Calculated properties

Crystal  Space group  Method  Computed Eg [eV]
Sc6Zn2CO  Fm-3m  r2SCAN meta-GGA  0.00